DFT results

Formula, Symmetry, Method, Lowest zone-centre optic mode frequency (negative when imaginary) [cm-1]
ScZnInO4, #160, DFT-LDA, 81.24
LaScO3, #11, MACE-MPA-0 (machine-learned potential), 99.28
KScSn2O6, #25, MACE-MPA-0 (machine-learned potential), -75.47
KAgTe, #129, GGA-PBE, 15.95